Simulation summary

Compound	System	Functional	Remark	Result
aqueous oxidation of the Si-Si bond of SiH(OH)-SiH2 in the ring SiH(OH)(SiH2)3 (a cluster model of amorphous silicon) by H2O2	3 additional H2O treated explicitly, etchant at 1 mol dm⁻³, oxidation in one elementary step as an alternative to the lowest route found	DLPNO-CCSD(T)/CBS//B3LYP-D4 plus ωB97M-V/SMD solvation	this method missed its lab check	activation free energy at 25 °C (largest rise from the reactants or any earlier minimum) 86.0 kJ mol⁻¹
aqueous-phase Si–Br bond cleavage by H2O in a Si(SiH₃)₃–Br cluster representing silicon after halogen etching	1 further explicit water, in pure water, associative path	DLPNO-CCSD(T)/CBS//B3LYP-D4 plus ωB97M-V/SMD solvation	this method missed its lab check; rough, as its top isn't a saddle	activation free energy at 25 °C (largest rise from the reactants or any earlier minimum) 82.3 kJ mol⁻¹; log10 of the per-bond transition state theory rate in s⁻¹ at 25 °C in pure H2O -1.6
Ge-Ge bond of the germanium cluster model Ge(GeH₃)₂(OH)-GeH₃ undergoing oxidation by H₂O₂ plus HF in aqueous solution	stepwise oxidation mechanism, with 3 additional explicit waters, etchant as a preformed complex at 1 M	ωB97M-V/SMD//B3LYP-D4	this method missed its lab check; ωB97M-V's barriers for Ge and SiGe are far above those from measured etch rates	activation free energy at 25 °C (largest rise from the reactants or any earlier minimum) 137.1 kJ mol⁻¹; log10 of the pseudo-first-order Eyring rate constant per bond in s⁻¹ at 25 °C and 1 mol/L preassociated etchant -11.2
HO₂⁻-mediated cleavage of the Si-N bond of the silicon nitride cluster model Si(NH₂)F₂-N(SiH₃)₂ in water, the O-O bond of HO₂⁻ staying intact	with 3 extra explicit water molecules and 1 M etchant, via an associative route	PBE0-D3(BJ)/SMD//B3LYP-D4	this method missed its lab check; probably overstates the barrier, as another protonated group would leave first; ωB97M-V's Si-N barriers are far below those from measured etch rates	activation free energy at 25 °C (largest rise from the reactants or any earlier minimum) 49.4 kJ mol⁻¹; lg(k/s⁻¹) per bond from Eyring theory at 25 °C and c(etchant) = 1 mol/L 4.1
OH⁻ attack on SiH(SiH₃)₂-H (a cluster representing silicon) with Si–H cleavage in water	with 2 extra explicit water molecules and 1 M etchant, via an associative route	LC-ωPBE-D3(BJ)/SMD//B3LYP-D4	this method missed its lab check; rough, as its top isn't a saddle	activation free energy at 25 °C (largest rise from the reactants or any earlier minimum) 58.3 kJ mol⁻¹; lg(k/s⁻¹) per bond from Eyring theory at 25 °C and c(etchant) = 1 mol/L 2.6
aqueous oxidation of the Si-As bond of SiH2(OH)-AsH2 (a cluster model of arsenic-doped silicon) by H2O2 with NH3	stepwise oxidation mechanism, with 3 additional explicit waters, etchant as a preformed complex at 1 M	PBE0-D3(BJ)/SMD//B3LYP-D4	this method missed its lab check	activation free energy at 25 °C (largest rise from the reactants or any earlier minimum) 45.7 kJ mol⁻¹; log10 of the pseudo-first-order Eyring rate constant per bond in s⁻¹ at 25 °C and 1 mol/L preassociated etchant 4.8
aqueous SiH₂(OH)-GeH₃ + HF + H₃O⁺ reaction (Si–Ge cleavage, SiGe cluster model)	reactants plus 3 explicit H2O, preformed etchant complex conc. 1 M, associative mechanism	ωB97M-V/C-PCM//B3LYP-D4	this method missed its lab check; ωB97M-V's barriers for Ge and SiGe are far above those from measured etch rates	activation free energy at 25 °C (largest rise from the reactants or any earlier minimum) 103.8 kJ mol⁻¹; log10 of the pseudo-first-order Eyring rate constant per bond in s⁻¹ at 25 °C and 1 mol/L preassociated etchant -5.4
neutral hydrolysis in water of the Zr–O bond in the Zr silicate cluster model Zr(OSiH₃)₂(OH)–OSiH₃	hydrolysis in pure water, 3 additional explicit water molecules	ωB97M-V/SMD//B3LYP-D4	this method missed its lab check; the metal has fewer neighbors than in many solids, so may react far more easily than its film; the metal may hold too few waters; ωB97M-V's barriers on metals are below measured ones; forms with a further bridge, which can be much lower, were left out	activation free energy at 25 °C (largest rise from the reactants or any earlier minimum) 52.0 kJ mol⁻¹; log10 of the per-bond transition state theory rate in s⁻¹ at 25 °C in pure H2O 3.7